## orthorhombic LiKO in Cmce, +2.25% [100]/[010] shear strain
r²SCAN results
calculated energy gap: 3.25 eV

## monoclinic In2ZnCu2Se2S3 in Cm
PBEsol results
bulk elastic modulus: 70 GPa

## tetragonal Pt2RhMo3 in P4/mmm
TM results
V/N: 14.8 Å3/atom

## orthorhombic AgRe3 in Cmmm
vdW-DF-cx results
calculated energy gap: 0.00 eV

## tetragonal Al2Rh3Fe in P4/mmm, +3% strain applied along the [100] axis
SevenNet-l3i5 (machine-learned potential) results
min. optical phonon freq. at Γ (imag. as negative): 84.66 cm⁻¹

## WCuSe2 in P63mc
LDA results
electronic DOS in a window of about ±0.2 eV centered on the Fermi energy: 0.404 states/eV per atom

## cubic HfMg2O4 in Fd-3m
r²SCAN results
a-axis lattice constant: 8.582 Å
calculated density: 6.117 g/cc
average nearest-neighbor distance: 1.995 Å
shortest O–neighbor distance in the first coordination shell: 1.957 Å
d_max from O to its first coordination shell: 2.090 Å

## ScAlRh2 in Fm-3m, on the lattice of ScZrRh2
MS2 results
electronic DOS in a window of about ±0.2 eV centered on the Fermi energy: 0.185 states/eV per atom
mean carrier speed at the Fermi energy: 4.670 10⁵ m/s

## BaMg2S3 in P-3m1
HSE06 results
calculated direct band gap: 3.066 eV
harmonic average of the effective mass of holes over crystal directions: 0.480 m_0

## HfPt2S3Se3 in P3m1
optB86b-vdW results
V/N: 20.8 Å3/atom

## LuCoSi in P4/nmm
HISS results
electronic DOS in a window of about ±0.2 eV centered on the Fermi energy: 0.263 states/eV per atom
G_VRH: 87.86 GPa
VRH-averaged elastic modulus E: 211.3 GPa
C11: 254.7 GPa
C12: 54.86 GPa
C13: 78.62 GPa

## rhombohedral TaAlPb2O6 in R-3
PBEsol results
remark: without LO-TO splitting
highest Γ-point phonon frequency: 822 cm⁻¹

## rhombohedral Ga2O3 in R-3, under 6 GPa
PBEsol results
total (electronic + ionic) dielectric constant: 14.2
experiment: Ga2O3 (C2/m) at ambient pressure: static permittivity = 10 (approximate)

## PbMgSSe in P63mc, at 1 GPa
LDA results
V/N: 25.2 Å3/atom

## CaAg2La in Fm-3m
LDA results
electronic DOS in a window of about ±0.2 eV centered on the Fermi energy: 0.718 states/eV per atom
mean carrier speed at the Fermi energy: 4.465 10⁵ m/s

## monoclinic Sn2Be2P3As in C2, under biaxial strain of +2.4% in the (001) plane, other dimensions fixed
r²SCAN results
min. optical phonon freq. at Γ (imag. as negative): 101.0 cm⁻¹